Simulation summary

[WC] O6Sc2Sr3 (No. 139): calculated band gap = 2.56 eV
[EAM (force field)] L12 PdCu3 (Pm-3m), +1% uniaxial strain along [001]: energy relative to the unstrained cell = 0.143 meV/atom, uniaxial stress, positive in tension = 0.373 GPa
[SCAN+rVV10] CaCl6In (No. 225): energy of formation = -1.50 eV per atom
[DFT (PBEsol)] C3Si2Zr5 (No. 166): lowest optical phonon at the zone centre (negative if imaginary) = 75.59 cm⁻¹
[hybrid DFT (HSE06)] CaCu2GeSe4 (No. 121): calculated smallest direct gap = 1.838 eV
[DFT (r2SCAN)] YLu2Au3 (P4/mmm), on the lattice of YSc2Au3: mean distance to the nearest neighbour = 2.973 Å, mean distance from the Lu site to its 14 nearest neighbours = 3.173 Å
[MACE-MPA-0 (machine-learned potential)] ordered CuGa0.5Al0.5S2 (No. 5): energy relative to the I-42m order = -15.19 meV/atom
[DFT (r2SCAN)] Fe3Ir4Si (No. 139) (remark: not the ground state; doubtful: it relaxed to a cell whose proportions differ from the given one's by over 8%): energy of formation = -0.28 eV per atom